DFT results

- Pt6GaSb (Fm-3m): SG4 enthalpy of formation -0.34 eV/atom
- At4Ba4Cl3F (I-42m): r²SCAN+rVV10+SOC enthalpy of formation -2.51 eV/atom
- Cd2AlPN4 (Pmn21): r²SCAN+rVV10 (remark: doubtful: it includes the strain energy of another functional's geometry) enthalpy of formation -0.65 eV/atom
- TaPt2Se4Te2 (C2/m): GGA-PBEsol (remark: doubtful: it includes the strain energy of another functional's geometry) enthalpy of formation -0.27 eV/atom
- PdS2SeSn (C2/m): rVV10 enthalpy of formation -0.38 eV/atom
- hafnium zirconium oxide HfZr2O6 (Cm): r²SCAN+rVV10 (remark: doubtful: it includes the strain energy of another functional's geometry) enthalpy of formation -3.76 eV/atom
- intermetallic Ti3Co2Cu (P4/mmm): GGA-PBEsol enthalpy of formation -0.30 eV/atom
- intermetallic LaScOs (P4/nmm): r2SCAN meta-GGA enthalpy of formation -0.29 eV/atom
- intermetallic CsAu (Cmcm): r2SCAN meta-GGA enthalpy of formation -0.38 eV/atom
- rubidium potassium zinc selenide RbK3Zn2Se4 (Cm): MACE-MPA-0+D3(BJ) (machine-learned potential) enthalpy of formation -1.07 eV/atom
- cubic AgIn5S8: r2SCAN meta-GGA enthalpy of formation -0.75 eV/atom
- AsGa2Sb (Pmn21): SCAN enthalpy of formation -0.24 eV/atom